Relaxed structures from a DFT study of interstitial B at the 30° Shockley partial in C (Fd-3m)

They can include metastable forms and reference structures, such as a clean host or a free molecule. Learned potentials proposed many of the starting structures, and made any amorphous part.

The host after the guest has left (C576), relaxed in r2SCAN:
576
Lattice="13.4648 -12.3769 0.6472 12.7765 12.3769 -0.4994 0 0 10.0687" pbc="T T T"
C 15.179 3.86 -0.059
C 7.865 4.349 -0.128
C 16.622 4.374 -0.101
C 7.873 5.898 -0.125
C 16.612 5.91 -0.099
C 9.345 6.421 -0.07
C 18.055 6.429 -0.143
C 9.398 1.788 -0.015
C 13.769 1.805 0
C 10.844 2.314 -0.012
C 10.813 3.855 -0.044
C 12.266 4.372 -0.039
C 12.26 5.912 -0.041
C 13.713 6.425 -0.045
C 9.372 7.969 -0.037
C 13.724 7.965 -0.024
C 10.841 8.485 -0.006
C 15.173 8.475 -0.04
C 15.196 10.015 0
C 8.11 -0.287 0.137
C 9.501 0.242 0.079
C 10.897 10.032 0.05
C 12.35 10.549 0.057
C 8.136 -1.85 0.205
C 6.733 -3.941 0.306
C 6.731 -2.453 0.301
C 5.279 -4.429 0.367
C 18.406 -4.35 0.353
C 20.096 -2.421 0.417
C 19.939 -3.929 0.506
C 3.852 -1.855 0.472
C 3.884 -0.275 0.567
C 2.504 0.258 0.631
C 21.501 -1.82 0.709
C 25.882 -0.258 0.772
C 24.459 0.271 0.806
C 2.628 1.824 0.751
C 4.128 2.325 0.816
C 21.521 -0.24 0.883
C 4.161 3.873 0.88
C 21.663 2.377 0.97
C 21.676 3.903 0.99
C 5.645 4.364 1.002
C 20.229 1.874 1.071
C 17.379 2.295 1.146
C 17.356 3.855 1.128
C 18.787 4.393 1.075
C 18.781 5.922 1.085
C 7.142 6.42 1.109
C 6.023 -0.432 1.205
C 7.179 1.751 1.168
C 15.941 1.803 1.219
C 8.637 2.298 1.203
C 8.609 3.842 1.166
C 13 3.859 1.223
C 10.073 4.366 1.2
C 14.447 4.374 1.204
C 10.071 5.911 1.201
C 14.438 5.912 1.203
C 11.533 6.426 1.221
C 15.885 6.424 1.175
C 11.552 7.97 1.247
C 15.891 7.957 1.193
C 14.555 -0.254 1.322
C 18.903 -0.269 1.289
C 11.647 0.257 1.33
C 15.981 0.262 1.289
C 11.586 1.8 1.267
C 13.029 2.319 1.251
C 13.01 8.483 1.252
C 13.049 10.028 1.298
C 14.499 10.543 1.291
C 11.747 -10.539 1.383
C 13.205 -10.022 1.388
C 13.237 -8.479 1.431
C 11.781 -4.373 1.45
C 13.225 -3.855 1.442
C 13.183 -2.314 1.406
C 10.278 -1.812 1.416
C 14.619 -1.797 1.394
C 10.218 -0.267 1.36
C 7.342 0.208 1.357
C 20.219 0.403 1.44
C 10.345 -7.962 1.46
C 14.701 -7.966 1.453
C 10.348 -6.428 1.473
C 14.711 -6.423 1.472
C 7.453 -5.941 1.545
C 11.796 -5.911 1.458
C 16.176 -5.91 1.51
C 7.447 -4.418 1.548
C 16.166 -4.366 1.496
C 8.881 -3.882 1.491
C 17.636 -3.848 1.546
C 8.854 -2.342 1.462
C 17.609 -2.316 1.451
C 19.105 -1.797 1.459
C 6.006 -1.906 1.55
C 19.125 -6.449 1.657
C 4.557 -3.914 1.653
C 4.572 -2.389 1.673
C 20.63 -4.415 1.78
C 4.736 0.219 1.802
C 22.113 -3.888 1.866
C 22.178 -2.336 1.939
C 1.786 -0.264 1.872
C 0.368 0.265 1.908
C 23.651 -1.824 1.97
C 23.749 -0.254 2.054
C 22.364 0.275 2.103
C 4.864 1.774 2.071
C 22.39 1.854 2.181
C 6.384 2.254 2.32
C 19.502 2.44 2.313
C 6.385 3.831 2.312
C 19.501 3.93 2.319
C 20.956 4.421 2.269
C 18.095 1.836 2.403
C 7.862 4.356 2.393
C 16.62 4.38 2.407
C 7.864 5.915 2.394
C 16.612 5.914 2.41
C 18.056 6.431 2.37
C 18.12 0.265 2.48
C 9.388 1.787 2.507
C 13.767 1.807 2.513
C 10.84 2.313 2.508
C 15.204 2.326 2.478
C 10.81 3.856 2.475
C 15.178 3.864 2.453
C 12.265 4.372 2.479
C 12.258 5.913 2.478
C 9.337 6.429 2.45
C 13.713 6.427 2.473
C 9.356 7.98 2.481
C 13.725 7.967 2.494
C 10.828 8.489 2.514
C 15.178 8.478 2.477
C 15.209 10.02 2.516
C 13.913 -10.543 2.636
C 12.446 -1.8 2.65
C 12.389 -0.255 2.594
C 16.717 -0.244 2.556
C 9.46 0.245 2.611
C 13.817 0.263 2.566
C 10.873 10.034 2.568
C 12.338 10.55 2.578
C 11.048 -10.012 2.665
C 15.386 -10.027 2.663
C 11.068 -8.473 2.701
C 15.424 -8.483 2.715
C 12.519 -7.961 2.698
C 12.525 -6.421 2.714
C 9.624 -5.917 2.743
C 13.98 -5.907 2.723
C 9.612 -4.385 2.737
C 13.966 -4.366 2.712
C 11.05 -3.862 2.707
C 15.422 -3.849 2.726
C 11.015 -2.321 2.675
C 15.382 -2.31 2.671
C 8.113 -1.831 2.727
C 16.838 -1.785 2.666
C 8.018 -0.295 2.665
C 16.899 -7.977 2.771
C 8.181 -6.438 2.78
C 16.912 -6.425 2.793
C 6.714 -3.898 2.826
C 6.698 -2.351 2.822
C 18.386 -5.914 2.872
C 5.277 -4.419 2.883
C 18.387 -4.353 2.86
C 19.88 -2.277 2.891
C 19.871 -3.838 2.958
C 3.886 -1.854 2.987
C 3.989 -0.294 3.071
C 2.552 0.254 3.131
C 20.267 0.43 3.143
C 21.417 -1.782 3.155
C 25.876 -0.256 3.301
C 21.586 -0.223 3.32
C 24.459 0.272 3.334
C 2.64 1.82 3.263
C 4.134 2.32 3.33
C 4.165 3.874 3.396
C 20.255 1.908 3.495
C 21.679 2.399 3.467
C 21.686 3.919 3.501
C 5.645 4.372 3.52
C 17.343 3.893 3.65
C 18.784 4.421 3.601
C 18.78 5.936 3.609
C 7.122 6.465 3.618
C 18.948 -0.185 3.685
C 7.157 1.746 3.695
C 15.933 1.825 3.733
C 8.628 2.296 3.723
C 17.36 2.368 3.66
C 8.602 3.848 3.685
C 12.999 3.861 3.739
C 10.068 4.369 3.718
C 14.445 4.377 3.72
C 10.063 5.918 3.718
C 14.437 5.913 3.719
C 11.528 6.429 3.739
C 15.884 6.425 3.691
C 15.889 7.956 3.711
C 14.553 -0.245 3.832
C 11.648 0.258 3.838
C 15.975 0.279 3.79
C 11.586 1.802 3.781
C 13.028 2.321 3.766
C 11.542 7.973 3.764
C 13.006 8.484 3.769
C 13.042 10.028 3.813
C 14.499 10.543 3.805
C 11.749 -10.536 3.904
C 13.206 -10.019 3.909
C 13.239 -8.476 3.95
C 13.188 -2.311 3.917
C 10.28 -1.811 3.927
C 14.627 -1.79 3.902
C 10.224 -0.265 3.868
C 7.265 0.208 3.943
C 10.352 -7.953 3.976
C 14.702 -7.962 3.972
C 10.353 -6.422 3.99
C 14.713 -6.417 3.991
C 11.799 -5.907 3.975
C 16.179 -5.902 4.029
C 11.784 -4.37 3.967
C 16.17 -4.353 4.015
C 8.883 -3.879 4.002
C 13.229 -3.851 3.958
C 8.856 -2.341 3.974
C 17.601 -2.275 3.984
C 19.069 -1.715 4.004
C 7.454 -5.933 4.055
C 7.448 -4.414 4.055
C 17.638 -3.824 4.064
C 19.12 -6.433 4.174
C 4.553 -3.917 4.175
C 4.563 -2.396 4.209
C 5.981 -1.901 4.161
C 20.595 -4.334 4.283
C 22.079 -3.856 4.375
C 22.105 -2.309 4.438
C 1.798 -0.264 4.379
C 4.657 0.227 4.385
C 0.38 0.266 4.415
C 23.605 -1.81 4.48
C 5.967 -0.428 4.529
C 23.704 -0.245 4.577
C 22.272 0.3 4.616
C 4.842 1.785 4.601
C 22.361 1.862 4.696
C 6.376 2.269 4.84
C 19.532 2.385 4.812
C 6.38 3.843 4.83
C 19.519 3.914 4.827
C 20.962 4.425 4.785
C 18.164 0.384 4.871
C 18.096 1.886 4.881
C 7.854 4.371 4.907
C 16.614 4.395 4.928
C 7.852 5.948 4.909
C 16.608 5.92 4.932
C 18.054 6.436 4.89
C 16.73 -0.207 5.028
C 9.397 1.789 5.02
C 13.762 1.811 5.029
C 10.843 2.316 5.022
C 15.197 2.335 4.993
C 10.811 3.858 4.991
C 15.174 3.871 4.971
C 12.265 4.374 4.995
C 12.258 5.914 4.994
C 9.326 6.445 4.965
C 13.712 6.426 4.989
C 9.334 7.999 4.996
C 13.722 7.966 5.01
C 10.814 8.496 5.028
C 15.172 8.475 4.994
C 15.196 10.015 5.034
C 12.382 -0.253 5.109
C 9.501 0.243 5.114
C 13.81 0.268 5.079
C 10.844 10.037 5.081
C 12.328 10.553 5.09
C 13.919 -10.542 5.15
C 11.039 -10.013 5.183
C 15.39 -10.026 5.179
C 11.066 -8.471 5.219
C 15.427 -8.479 5.231
C 12.52 -7.959 5.216
C 12.527 -6.418 5.232
C 13.983 -5.902 5.24
C 13.969 -4.36 5.229
C 11.05 -3.859 5.224
C 15.425 -3.835 5.243
C 11.013 -2.319 5.19
C 15.372 -2.291 5.18
C 8.137 -1.849 5.24
C 12.444 -1.797 5.163
C 16.812 -1.751 5.171
C 8.111 -0.287 5.171
C 16.902 -7.972 5.288
C 8.181 -6.43 5.297
C 16.915 -6.414 5.311
C 9.625 -5.913 5.261
C 9.611 -4.381 5.254
C 6.734 -3.939 5.34
C 6.732 -2.451 5.336
C 18.386 -5.894 5.394
C 5.28 -4.426 5.401
C 18.385 -4.318 5.386
C 19.845 -3.766 5.506
C 19.848 -2.176 5.484
C 3.852 -1.855 5.506
C 3.884 -0.274 5.601
C 21.36 -1.747 5.703
C 2.505 0.259 5.667
C 25.883 -0.256 5.806
C 24.467 0.271 5.837
C 2.629 1.826 5.786
C 21.532 -0.2 5.865
C 4.13 2.329 5.852
C 4.162 3.881 5.916
C 21.676 2.408 5.995
C 21.688 3.923 6.022
C 5.644 4.378 6.038
C 18.827 -0.038 6.065
C 20.241 1.952 6.069
C 18.784 4.419 6.114
C 18.781 5.935 6.124
C 7.113 6.484 6.147
C 6.023 -0.432 6.24
C 7.179 1.753 6.201
C 15.93 1.833 6.244
C 8.635 2.301 6.234
C 17.358 2.374 6.173
C 8.606 3.85 6.195
C 17.342 3.895 6.167
C 10.07 4.371 6.231
C 14.446 4.377 6.24
C 10.064 5.92 6.23
C 14.438 5.913 6.238
C 15.885 6.425 6.212
C 15.891 7.957 6.229
C 14.55 -0.239 6.338
C 15.969 0.296 6.289
C 20.238 0.497 6.325
C 11.586 1.801 6.301
C 13.029 2.321 6.285
C 13 3.86 6.258
C 11.529 6.431 6.252
C 11.542 7.975 6.276
C 13.005 8.485 6.283
C 13.041 10.029 6.327
C 14.496 10.543 6.322
C 11.75 -10.536 6.417
C 13.208 -10.019 6.423
C 13.182 -2.307 6.431
C 10.28 -1.81 6.45
C 14.614 -1.783 6.413
C 10.219 -0.266 6.395
C 7.342 0.208 6.391
C 11.648 0.258 6.364
C 13.24 -8.475 6.466
C 10.352 -7.95 6.495
C 14.704 -7.96 6.488
C 10.353 -6.42 6.508
C 14.715 -6.412 6.508
C 11.799 -5.905 6.493
C 16.184 -5.891 6.547
C 11.784 -4.368 6.483
C 16.176 -4.334 6.537
C 8.882 -3.879 6.526
C 13.228 -3.849 6.474
C 8.855 -2.341 6.497
C 17.559 -2.207 6.488
C 18.925 -1.471 6.471
C 7.455 -5.933 6.582
C 7.448 -4.414 6.584
C 17.649 -3.781 6.587
C 6.007 -1.906 6.585
C 19.119 -6.42 6.694
C 4.557 -3.914 6.688
C 4.572 -2.389 6.708
C 20.584 -4.278 6.841
C 4.737 0.22 6.836
C 22.068 -3.843 6.904
C 1.785 -0.263 6.906
C 0.367 0.267 6.942
C 22.056 -2.312 6.994
C 23.599 -1.809 7.008
C 23.748 -0.252 7.078
C 22.37 0.269 7.114
C 4.864 1.774 7.105
C 22.386 1.851 7.21
C 18.075 0.381 7.327
C 19.498 2.452 7.337
C 6.385 3.834 7.342
C 20.956 4.423 7.305
C 18.082 1.881 7.414
C 6.384 2.255 7.352
C 19.501 3.936 7.357
C 7.861 4.359 7.415
C 7.864 5.92 7.417
C 18.057 6.431 7.411
C 16.696 -0.198 7.549
C 9.389 1.787 7.539
C 10.841 2.313 7.54
C 15.205 2.329 7.517
C 10.81 3.856 7.506
C 15.179 3.865 7.494
C 12.265 4.372 7.512
C 16.621 4.381 7.454
C 12.258 5.914 7.51
C 16.612 5.914 7.455
C 9.335 6.435 7.476
C 13.713 6.426 7.506
C 9.354 7.988 7.51
C 13.725 7.967 7.526
C 10.827 8.492 7.541
C 15.177 8.477 7.51
C 15.209 10.02 7.548
C 12.393 -0.253 7.629
C 9.462 0.245 7.644
C 13.824 0.268 7.6
C 13.769 1.809 7.55
C 10.871 10.037 7.594
C 12.336 10.552 7.603
C 13.913 -10.541 7.67
C 11.046 -10.013 7.698
C 15.387 -10.024 7.698
C 11.067 -8.473 7.736
C 15.425 -8.478 7.75
C 12.519 -7.96 7.733
C 12.526 -6.419 7.749
C 13.966 -4.36 7.746
C 11.051 -3.86 7.742
C 11.016 -2.32 7.709
C 15.348 -2.289 7.694
C 12.447 -1.797 7.682
C 16.76 -1.739 7.681
C 8.019 -0.296 7.699
C 16.901 -7.97 7.805
C 8.181 -6.437 7.817
C 16.916 -6.41 7.829
C 9.625 -5.916 7.779
C 13.981 -5.902 7.757
C 9.613 -4.384 7.772
C 15.418 -3.832 7.759
C 8.114 -1.831 7.762
C 18.388 -5.893 7.913
C 5.277 -4.419 7.921
C 18.395 -4.304 7.926
C 6.715 -3.898 7.863
C 6.699 -2.351 7.858
C 19.07 -0.533 7.896
C 20.276 0.345 7.929
C 3.886 -1.854 8.02
C 3.989 -0.295 8.105
C 19.86 -3.792 8.162
C 2.551 0.254 8.165
C 25.871 -0.256 8.334
C 21.582 -0.236 8.329
C 2.64 1.82 8.296
C 21.425 -1.764 8.369
C 24.449 0.272 8.367
C 4.134 2.319 8.363
C 4.164 3.872 8.428
C 20.22 1.828 8.492
C 21.657 2.359 8.493
C 21.671 3.895 8.534
C 5.645 4.365 8.551
C 18.787 4.401 8.645
C 18.781 5.926 8.65
C 7.158 1.744 8.728
C 17.378 2.316 8.71
C 8.605 3.842 8.713
C 17.353 3.865 8.703
C 10.071 4.365 8.748
C 10.069 5.912 8.747
C 7.146 6.415 8.654
C 15.885 6.422 8.73
C 15.889 7.955 8.747
C 15.998 0.279 8.837
C 11.589 1.801 8.816
C 15.942 1.813 8.779
C 8.629 2.293 8.753
C 13.031 2.319 8.802
C 13.001 3.859 8.775
C 14.448 4.374 8.758
C 14.438 5.911 8.755
C 11.533 6.426 8.769
C 11.55 7.97 8.793
C 13.01 8.483 8.799
C 13.047 10.027 8.841
C 14.501 10.543 8.835
C 11.743 -10.538 8.938
C 13.203 -10.02 8.943
C 19.989 -2.249 8.928
C 14.616 -1.789 8.941
C 10.226 -0.265 8.902
C 14.564 -0.247 8.874
C 11.652 0.257 8.873
C 13.237 -8.476 8.984
C 10.343 -7.966 9.01
C 14.702 -7.961 9.005
C 10.347 -6.43 9.025
C 14.713 -6.415 9.024
C 11.795 -5.911 9.01
C 11.781 -4.372 9.001
C 8.882 -3.881 9.037
C 13.225 -3.853 8.993
C 8.857 -2.342 9.009
C 13.182 -2.31 8.955
C 17.51 -2.198 8.981
C 10.281 -1.811 8.962
C 18.769 -1.343 8.974
C 7.266 0.207 8.976
C 7.453 -5.94 9.092
C 16.181 -5.895 9.063
C 7.448 -4.418 9.091
C 16.168 -4.338 9.053
C 17.637 -3.786 9.101
C 19.126 -6.446 9.205
C 4.553 -3.918 9.211
C 4.562 -2.397 9.244
C 5.981 -1.902 9.195
C 20.638 -4.438 9.349
C 22.123 -3.884 9.423
C 1.796 -0.265 9.412
C 4.656 0.226 9.419
C 0.376 0.265 9.448
C 22.229 -2.317 9.519
C 23.66 -1.817 9.527
C 5.967 -0.429 9.563
C 23.692 -0.248 9.614
C 4.842 1.783 9.634
C 22.231 0.299 9.659
C 22.343 1.845 9.735
C 19.532 2.277 9.85
C 20.954 4.396 9.82
C 18.137 1.727 9.921
C 6.376 2.264 9.873
C 6.383 3.831 9.863
C 19.517 3.86 9.863
C 15.207 2.322 10.036
C 12.387 -0.256 10.147
C 16.728 -0.274 10.131
C 18.181 0.095 10.1
C 13.82 0.263 10.121
C 13.916 -10.543 10.184
C 11.029 -10.021 10.217
C 15.389 -10.028 10.212
C 12.515 -7.965 10.25
C 11.012 -2.321 10.227
C 15.353 -2.316 10.232
C 12.444 -1.8 10.202
C 16.772 -1.792 10.229
C 11.059 -8.48 10.253
C 15.425 -8.483 10.264
C 16.9 -7.979 10.319
C 8.175 -6.446 10.331
C 12.522 -6.425 10.266
C 16.914 -6.424 10.342
C 9.62 -5.923 10.296
C 13.977 -5.909 10.274
C 9.608 -4.387 10.289
C 13.961 -4.37 10.264
C 11.047 -3.863 10.259
C 15.411 -3.851 10.281
C 18.389 -5.916 10.42
